Q: What does r²SCAN give for Zr<sub>2</sub>Ta<sub>5</sub>C<sub>7</sub> (space group C2/m)?
A: The lattice constant a is 5.540 Å, the lattice constant b is 3.198 Å and the lattice constant c is 18.42 Å.

Task: estimate the GGA-PBE result for Cd substituting for Li in ferroelectric LiNbO3 (space group R3c) (1 in 8).
Answer: lattice constant a 5.260 Å, lattice constant c 13.99 Å, mean distance from the doped site to its 6 nearest neighbours 2.354 Å and change in volume per atom 2.798 %

Task: estimate the GGA-PBE result for YNbSi<sub>4</sub> (space group Amm2).
Answer: lattice constant a 3.669 Å, lattice constant b 3.671 Å, lattice constant c 15.42 Å, density 4.705 g/cm³, mean distance to the nearest neighbour 2.575 Å and shortest distance between two atoms 2.371 Å

Task: estimate the GGA-PBEsol result for In incorporated on the Si sublattice (In<sub>Si</sub>) in Co<sub>2</sub>HfSi<sub>2</sub> (space group I4/mmm) (10% In-doped).
Answer: lattice constant a 3.724 Å, lattice constant c 9.650 Å, mean distance from the doped site to its 5 nearest neighbours 2.431 Å and change in volume per atom 3.277 %

Q: What does DFT-LDA give for N incorporated on the O sublattice (N<sub>O</sub>) in cuprite Cu<sub>2</sub>O (substitution level 1/8)?
A: The lattice constant a is 4.176 Å, the mean distance from the doped site to its 4 nearest neighbours is 1.775 Å and the change in volume per atom is -0.383 %.

Task: estimate the GGA-PBEsol result for a (10-10) film of CrFe2 (about 10 Å thick ({211} on the underlying cubic axes)).
Answer: lattice constant a 2.401 Å, lattice constant b 3.958 Å, mean distance to the nearest neighbour 2.360 Å and height between the outermost atoms 8.962 Å

Q: What does GGA-PBE give for Sb incorporated on the Si sublattice (Sb<sub>Si</sub>) (site 11 of 13) in Si<sub>13</sub>C<sub>3</sub> (space group Pm) (3.85% Sb-doped)?
A: The lattice constant a is 6.516 Å, the lattice constant b is 3.515 Å, the lattice constant c is 11.88 Å, the mean distance from the doped site to its 4 nearest neighbours is 2.507 Å and the change in volume per atom is 4.128 %.

Q: What does GGA-PBEsol give for a sheet of Bi2Sb2SeTe5?
A: The lattice constant a is 4.240 Å, the lattice constant b is 7.349 Å and the height between the outermost atoms is 7.461 Å.

Task: estimate the r²SCAN result for AuCuSnBi (space group P3m1).
Answer: lattice constant a 4.388 Å, lattice constant c 5.335 Å, density 10.98 g/cm³, mean distance to the nearest neighbour 2.707 Å and shortest distance between two atoms 2.602 Å

Q: What does GGA-PBE give for CoNi3Si8 (space group Cmmm)?
A: The lattice constant a is 7.648 Å, the lattice constant b is 10.79 Å and the lattice constant c is 3.830 Å.

Q: What does r²SCAN give for Ga incorporated on the Si sublattice (Ga<sub>Si</sub>) (site 3 of 4) in SnSi<sub>4</sub>C<sub>5</sub> (space group P3m1) (8.33% Ga-doped)?
A: The lattice constant a is 3.182 Å, the lattice constant c is 13.15 Å, the mean distance from the doped site to its 4 nearest neighbours is 2.042 Å and the change in volume per atom is 1.009 %.

Q: What does GGA-PBEsol give for P substituting for Si (site 1 of 2) in SnSiC2 (space group P3m1) (1 in 8)?
A: The lattice constant a is 3.320 Å, the lattice constant c is 10.89 Å, the mean distance from the doped site to its 4 nearest neighbours is 1.916 Å and the change in volume per atom is -0.545 %.